Relaxed structures from a DFT study of In on Hf's site near the interface of amorphous HfO2 on amorphous In2O3

They can include metastable forms and reference structures, such as a clean host or a free molecule. Learned potentials proposed many of the starting structures, and made any amorphous part.

A periodic cell (Hf79In105O316, charge -1), relaxed in HSE06:
500
Lattice="11 11 0 -11 11 0 0 0 26.2338" pbc="T T T"
O -0.124 9.497 0.034
O -0.126 20.497 0.029
Hf -3.285 8.119 0.241
Hf 7.719 8.118 0.24
O -1.484 7.166 0.3
O -5.213 9.457 0.296
O 5.792 9.468 0.295
Hf -5.46 16.525 0.336
O -1.479 18.166 0.301
O -0.013 4.538 0.41
Hf -5.426 5.509 0.358
O -0.001 15.545 0.4
O 3.844 6.471 0.538
O 3.875 17.455 0.532
In 1.775 5.68 0.605
In -1.166 11.235 0.636
In 9.83 11.231 0.638
O -9.955 11.854 0.576
O 1.049 11.854 0.578
In 1.796 16.678 0.567
O -3.262 11.844 0.743
O 7.736 11.848 0.744
O 2.708 3.671 1.002
O 2.716 14.673 0.999
O -8.264 9.708 1.103
O 2.743 9.708 1.113
In 0.757 2.898 1.428
In -6.774 8.312 1.375
In 4.243 8.318 1.392
In -5.27 11.352 1.4
In 5.73 11.353 1.404
In 0.761 13.905 1.427
O -4.482 7.123 1.633
O 6.485 7.149 1.627
O -7.216 12.287 1.611
O 3.784 12.288 1.615
O -2.356 9.328 1.699
O 8.643 9.326 1.701
O -1.101 1.957 1.919
In -0.286 8.326 1.915
O -1.096 12.962 1.915
In -0.273 19.32 1.91
In -3.055 13.857 2.032
In 7.946 13.861 2.047
O 1.484 7.229 2.089
O -5.434 15.63 2.111
O 5.58 15.617 2.133
O 1.501 18.216 2.067
In -8.894 11.164 2.452
In 2.106 11.164 2.459
O -4.883 13.036 2.623
O 6.12 13.028 2.632
In -6.8 14.09 2.696
In 4.203 14.083 2.704
O 1.007 4.748 2.9
O -2.7 15.732 2.948
O 1.004 15.737 2.901
O -2.697 4.728 2.978
O 0.215 10.16 3.081
O 0.223 21.151 3.078
O 1.354 1.956 3.3
O -5.346 10.229 3.251
O 5.641 10.226 3.258
O 1.354 12.955 3.297
In -4.407 5.912 3.441
O -6.807 7.605 3.358
O 4.186 7.605 3.371
In -3.518 9.224 3.366
In 7.472 9.227 3.364
In -4.411 16.913 3.422
In -0.833 5.329 3.633
In -0.839 16.321 3.613
O -0.929 18.424 3.748
In 2.354 6.466 3.797
O -0.949 7.433 3.754
In 2.356 17.463 3.784
In -0.719 1.461 3.946
In -0.718 12.458 3.944
O -2.749 13.044 4.106
O 8.249 13.04 4.118
O 3.486 4.533 4.169
O 3.489 15.53 4.167
O -3.801 7.577 4.47
O 7.212 7.568 4.454
O -8.327 10.583 4.506
O 2.663 10.585 4.522
In -4.655 11.982 4.564
In 6.341 11.986 4.576
O -6.639 13.045 4.642
In 1.578 3.62 4.663
O 4.36 13.039 4.653
In 1.583 14.615 4.657
O -0.56 3.431 4.779
O -0.558 14.428 4.794
In -6.783 9.079 4.851
In 4.204 9.084 4.858
O -3.09 10.473 4.948
In 0.788 9.596 5.045
O 7.889 10.468 4.957
In 0.799 20.605 5.048
O 2.227 8.054 5.3
O 2.236 19.054 5.287
O -4.574 5.022 5.413
O -4.574 16.021 5.395
In -2.681 3.575 5.571
O 1.275 5.592 5.574
In -2.029 7.51 5.641
In -2.69 14.575 5.561
O 1.285 16.593 5.564
In -2.02 18.508 5.631
O -0.302 0.47 5.694
O -1.759 5.484 5.688
O -0.295 11.471 5.698
O -1.77 16.479 5.659
In -6.201 14.754 5.805
In 4.798 14.752 5.808
O -5.905 10.719 6.141
In -7.788 11.899 6.117
In 3.204 11.897 6.142
O 5.076 10.722 6.167
O -4.311 13.402 6.22
O 6.687 13.404 6.231
O 1.821 2.549 6.426
O 1.818 13.542 6.417
O -0.641 8.893 6.458
O -0.64 19.898 6.454
O -6.355 7.947 6.62
O 4.635 7.957 6.622
In -1.996 10.54 6.672
In 8.989 10.541 6.675
In -0.229 4.95 7.041
In 2.618 6.737 6.995
In -0.234 15.939 6.996
In 2.616 17.735 6.979
In -4.978 6.355 7.15
In 6.025 6.37 7.126
O 4.191 5.241 7.21
O -3.397 7.865 7.179
O 7.611 7.856 7.163
O 4.176 16.24 7.21
O -1.358 3.115 7.432
O -6.783 13.371 7.444
O -1.359 14.119 7.449
In 0.341 1.572 7.538
In 0.337 12.583 7.536
O 4.209 13.386 7.453
O -9.102 10.904 7.578
O 1.891 10.918 7.628
In -5.256 9.339 7.862
In 5.704 9.373 7.875
In -5 12.368 7.851
In 5.993 12.39 7.876
O 1.587 5.027 8.142
O -3.584 10.769 8.056
O 7.394 10.778 8.064
O 1.558 16.003 8.133
O -0.912 6.434 8.345
O -0.934 17.428 8.298
O -0.861 11.099 8.398
O 10.127 11.094 8.39
In 2.959 3.597 8.544
O 1.657 18.676 8.534
O -3.714 5.153 8.596
O 1.675 7.689 8.558
In 0.399 9.285 8.61
In 2.969 14.621 8.559
O -3.734 16.148 8.597
In 0.37 20.274 8.586
O -6.267 10.944 8.957
O 4.687 10.992 8.995
In -2.717 7.172 9.083
O -5.05 7.66 9.1
O 5.951 7.685 9.072
In -2.73 18.166 9.072
O 1.533 2.136 9.36
In -2.281 3.492 9.356
O 1.505 13.177 9.363
In -2.301 14.502 9.361
In -8.306 11.315 9.56
In 2.657 11.363 9.625
O -4.372 13.367 9.579
O 6.6 13.398 9.596
In 0.719 6.053 9.741
O -1.416 8.864 9.692
In 0.681 17.059 9.692
O -1.44 19.863 9.688
O -0.503 4.311 9.95
In -2.354 10.793 9.999
In 8.62 10.802 10.014
O -0.563 15.367 10.021
O 4.034 4.154 10.179
O 4.06 15.236 10.159
In -4.981 15.458 10.154
In 6.05 15.492 10.171
O -9.588 9.937 10.379
O 1.394 9.967 10.454
O -1.701 1.8 10.608
O -1.683 12.803 10.631
O -4.28 9.981 10.793
O 6.646 10.036 10.798
In -5.347 11.771 10.817
In 5.57 11.85 10.848
In 0.403 2.891 11.114
In 5.648 7.998 11.113
In 0.359 13.889 11.098
O -3.06 7.304 11.167
O 3.555 7.429 11.217
In -5.322 7.997 11.158
O -3.081 18.295 11.158
O -3.163 4.257 11.296
O -7.314 12.024 11.277
O 3.604 12.169 11.339
O -3.202 15.247 11.31
O 3.567 18.431 11.271
O 0.437 18.142 11.419
O 1.655 4.795 11.521
O 0.463 7.177 11.451
O 1.675 15.735 11.538
O -5.253 5.903 11.717
O 5.706 5.899 11.651
In -1.3 8.269 11.817
In -1.328 19.264 11.811
In 2.013 8.588 11.896
In 1.97 19.593 11.855
In 3.644 5.421 11.955
In 3.664 16.42 11.954
O -1.954 10.274 12.072
O 8.989 10.267 12.078
In -2.725 13.592 12.443
In 8.298 13.577 12.42
O -4.25 12.166 12.487
O 6.726 12.208 12.475
In -3.313 5.868 12.716
O 0.964 12.594 12.712
In -3.395 16.882 12.727
O 1.131 1.759 12.762
O -0.776 3.689 12.845
O -0.761 14.674 12.878
In 0.203 16.505 12.911
In 0.234 5.524 12.988
In -7.816 13.12 12.95
O 5.807 8.678 13.105
In 3.038 13.249 13.067
O -6.579 14.7 13.1
O 4.449 14.712 13.108
O -5.183 8.7 13.168
In -3.79 10.247 13.24
In 7.104 10.268 13.162
O 0.217 9.078 13.306
In -0.48 11.02 13.299
O 0.192 20.004 13.269
O -1.494 6.792 13.389
O -1.532 17.764 13.396
O -7.905 9.08 13.529
O 3.152 9.037 13.581
In 10.184 10.76 13.708
O -1.726 12.563 14.006
O 9.286 12.59 14.008
O 3.911 6.093 14.132
O 7.205 14.439 14.169
O -3.802 14.507 14.183
O 1.626 14.889 14.226
O 3.992 17.089 14.16
O 1.47 4.121 14.3
Hf 0.165 2.664 14.537
O -4.472 17.079 14.476
O -4.237 5.979 14.559
O 8.802 9.345 14.623
O -7.318 11.97 14.585
O 3.664 12.004 14.595
Hf 0.119 13.658 14.616
O 0.791 6.554 14.742
Hf -6.509 8.098 14.704
Hf 4.615 8.074 14.725
O -2.276 9.276 14.696
O 0.799 17.397 14.701
In -8.773 10.424 14.795
In 2.279 10.417 14.823
Hf -5.626 15.338 14.802
Hf 5.429 15.307 14.793
O 0.519 0.55 15.122
Hf -0.542 8.071 15.141
O -4.096 11.343 15.147
O 6.893 11.348 15.124
O 0.537 11.559 15.112
Hf -0.565 18.923 15.149
Hf 2.414 5.563 15.521
Hf 2.449 16.487 15.511
Hf -3.069 13.211 15.608
Hf 7.959 13.193 15.626
O -1.31 3.603 15.655
O 6.303 8.591 15.735
O -1.326 14.618 15.666
O 1.158 19.831 15.709
O -4.87 8.382 15.826
O 1.212 8.884 15.761
O 3.562 3.886 15.92
O 3.617 14.856 15.931
O -7.18 9.749 16.076
O 3.891 9.765 16.093
Hf -6.075 11.618 16.197
Hf 4.937 11.621 16.2
O -5.118 13.572 16.249
O -1.754 6.534 16.269
O 3.396 7.221 16.337
O 5.918 13.605 16.267
O -1.683 17.493 16.305
O 3.304 18.195 16.306
Hf -3.839 6.835 16.424
In -3.835 17.854 16.438
Hf 8.01 9.995 16.469
Hf -2.903 10.086 16.49
O 0.922 2.455 16.57
O -1.844 11.833 16.579
O 9.148 11.764 16.554
O 0.902 13.447 16.611
O -5.278 5.352 16.682
O -5.273 16.294 16.689
O -0.944 9.388 16.919
O -1.039 20.239 16.863
Hf -1.594 4.733 17.267
Hf -1.635 15.723 17.316
Hf 0.09 0.816 17.393
O 1.743 5.09 17.386
Hf 2.312 8.549 17.393
Hf 0.102 11.763 17.397
O 1.764 16.06 17.366
Hf 2.25 19.546 17.365
O -2.953 3.23 17.477
O -4.75 10.702 17.47
O 6.259 10.75 17.499
O -2.979 14.188 17.467
Hf 2.571 3.159 17.63
O -7.351 12.159 17.62
O 3.667 12.177 17.629
Hf 2.583 14.128 17.648
O -3.17 8.376 17.74
O 7.781 8.37 17.858
O -9.533 10.427 17.88
O 1.534 10.426 17.911
Hf -4.761 14.961 18
Hf 6.248 14.988 17.991
O 0.684 7.514 18.143
O 0.665 18.496 18.149
O -3.351 5.617 18.235
O -3.33 16.537 18.321
O -6.609 14.425 18.561
O 4.41 14.448 18.566
O -0.388 4.456 18.78
Hf -1.067 8.616 18.823
O -2.517 10.371 18.827
O 8.49 10.38 18.82
O -0.375 15.441 18.785
Hf -1.129 19.603 18.798
O 1.498 1.697 18.941
O -0.917 1.564 19.039
O -0.897 12.534 19.044
O 1.515 12.686 18.958
Hf -4.423 9.666 19.116
Hf 6.572 9.686 19.143
O -7.836 9.059 19.177
O 3.196 9.055 19.22
Hf 1.21 5.836 19.362
O -5.16 7.837 19.377
Hf -8.086 11.163 19.362
Hf 2.932 11.165 19.386
Hf 1.207 16.832 19.362
O 5.827 7.868 19.463
O 2.13 3.907 19.638
O 3.139 6.29 19.587
O 2.141 14.901 19.639
O 3.14 17.289 19.585
O -1.959 7.202 19.911
O -6.034 10.707 19.913
O 4.973 10.752 19.927
O -1.929 18.16 19.927
Hf 0.243 2.937 20.131
Hf 0.251 13.923 20.13
O -4.885 15.441 20.102
O 6.146 15.46 20.084
Hf -3.856 6.392 20.214
Hf -3.853 17.384 20.201
O -0.498 9.889 20.264
O -0.515 20.872 20.252
Hf -2.045 11.58 20.436
Hf 8.962 11.576 20.435
Hf -6.98 7.694 20.503
Hf 4.024 7.668 20.542
Hf -6.908 14.656 20.527
Hf 4.097 14.668 20.53
O -3.786 12.779 20.623
O 7.225 12.788 20.626
O 0.487 7.42 20.653
O 0.513 18.397 20.672
O -7.329 12.685 20.787
O 3.665 12.707 20.813
O -3.81 10.221 21.063
O 7.199 10.24 21.072
O 0.281 4.902 21.183
O -9.078 10.744 21.211
O 1.934 10.739 21.229
O 0.282 15.891 21.188
O -2.569 5.126 21.296
O -1.389 13.446 21.341
O -2.594 16.126 21.328
O -1.39 2.452 21.351
O 5.467 6.609 21.529
O -5.527 6.659 21.499
Hf -5.368 11.753 21.534
Hf 5.64 11.774 21.551
Hf 0.847 9.085 21.75
Hf 0.834 20.085 21.726
Hf -1.097 6.522 21.847
Hf -3.58 14.482 21.849
Hf 7.445 14.487 21.844
Hf -1.096 17.511 21.846
O 1.106 2.461 21.993
O 3.198 4.698 21.989
O -3.198 7.567 22.024
O 1.104 13.458 22.001
O 3.201 15.704 21.992
O -3.205 18.582 22.019
O 2.783 19.074 22.046
O 2.774 8.064 22.073
O -5.633 13.83 22.157
O 5.383 13.847 22.154
O -1.668 11.093 22.384
O 9.34 11.092 22.386
O -0.989 8.501 22.657
O -6.735 10.922 22.742
O 4.272 10.929 22.749
O -0.99 19.493 22.654
Hf -8.511 12.062 22.81
Hf 2.494 12.065 22.818
Hf -2.955 9.538 22.895
Hf 8.046 9.533 22.897
Hf 1.325 4.437 23.01
Hf 1.325 15.432 23.013
O -4.55 4.785 23.2
O 0.675 6.451 23.187
O -4.552 15.761 23.231
O 0.671 17.442 23.198
Hf -0.755 1.759 23.285
Hf -0.756 12.759 23.279
Hf -4.553 6.807 23.377
Hf 6.462 6.79 23.375
O -4.213 11.297 23.53
O 6.793 11.3 23.54
O -2.78 13.739 23.505
O 8.218 13.755 23.517
O -4.852 8.833 23.641
O 6.15 8.824 23.648
Hf -6.573 15.388 23.634
Hf 4.433 15.395 23.635
O -10.161 11.58 23.827
O 0.839 11.577 23.828
O -7.994 13.806 23.828
O 3.013 13.813 23.831
O 1.137 20.018 23.831
O -1.735 6.24 23.929
O 1.136 9.014 23.851
O -1.746 17.244 23.931
O -0.229 3.623 24
O 4.549 6.427 24
Hf 2.603 7.295 24.034
O -0.232 14.622 24
O 4.535 17.438 23.959
Hf 2.6 18.304 24.005
O 2.498 5.208 24.5
O 2.5 16.214 24.506
Hf -5.978 10.298 24.55
Hf 5.026 10.293 24.555
Hf -0.537 7.851 24.707
Hf -0.534 18.849 24.701
O -2.43 8.981 24.81
O 8.574 8.983 24.813
O -7.504 8.92 24.922
O 3.496 8.923 24.932
O -7.846 11.44 24.879
O 3.156 11.444 24.883
O -1.621 12.09 25.02
O 9.378 12.099 25.026
Hf -3.544 12.734 25.101
Hf 7.453 12.74 25.108
In -1.575 4.684 25.312
In -1.574 15.687 25.312
O -4.129 6.562 25.409
O -4.12 17.555 25.418
Hf -9.241 10.123 25.533
Hf 1.763 10.129 25.544
O -6.027 14.892 25.535
O 4.99 14.897 25.529
O 1.246 7.31 25.616
O -5.5 12.117 25.597
O 5.499 12.122 25.601
O 1.259 18.33 25.606
In -7.441 13.246 25.89
In 3.569 13.249 25.891
O -3.122 3.556 26.19
O -3.11 14.541 26.177
